Within r2SCAN, TaMn2Al5 [I4/mmm] is found to have a ρ of 6.09 g cm⁻³, a signed distance to the hull of all other phases (positive above) of 38 meV atom⁻¹, a cohesive energy Ec of 4.36 eV/atom and a DOS at the Fermi level of 0.51 per eV per atom.